Within DFT-r2SCAN, YScRhPd (Imm2, #44) is found to have a density of electronic states g(E) within roughly 0.4 eV on either side of the Fermi level of 0.536 states/eV per atom, a G$_{VRH}$ of 33.00 GPa, an E$_{Hill}$ of 90.53 GPa, an excess enthalpy over a mechanical mixture of Fm$\bar{3}$m Sc$_{2}$RhPd and Fm$\bar{3}$m Y$_{2}$RhPd of 35.94 meV atom⁻¹, a Poisson's ratio (Voigt–Reuss–Hill average) of 0.372 and a longitudinal sound speed in the polycrystalline material of 4.638 km/s.